Q: What does rev-vdW-DF2 give for IrH(PF3)4 adsorbed on Ir(111) precovered with 5.0 O per nm² (1.61 nm² cell)?
A: The longest Ir-P bond length in the adsorbate is 2.25 Å, the longest F-P bond length in the adsorbate is 1.58 Å and the length of the Ir–H bond in the adsorbed state is 1.65 Å.